Calculated properties

compound & symmetry & case & functional & remark & result \\
\hline
Cu2ScInO4 & P-3m1 & Mg on Sc's site & r2SCAN with HSE06 band edges & further charges may be stable & unpaired electrons (charge 0) 1; unpaired electrons (charge -1) 0.00 \\
scheelite yttrium orthoniobate & - & Mg dopant on an Y site (Mg(Y)) & r2SCAN with HSE06 band edges & - & unpaired electrons (charge +2) 1; unpaired electrons (charge +1) 0.00; unpaired electrons (charge -1) 0.00 \\
K4GeSe4 & P-43n & Se-on-Ge antisite (Se(Ge)), site 2a at 0 0 0 & r2SCAN+rVV10 with HSE06 band edges & - & unpaired electrons (charge +1) 1; unpaired electrons (charge 0) 0.00; unpaired electrons (charge -1) 1; unpaired electrons (charge -2) 0.00 \\
SrCuTeF & P4/nmm & Te vacancy (V(Te)) & r2SCAN with HSE06 band edges & further charges may be stable & unpaired electrons (charge +2) 0.00; unpaired electrons (charge 0) 0.00; unpaired electrons (charge -1) 1; unpaired electrons (charge -2) 0.00 \\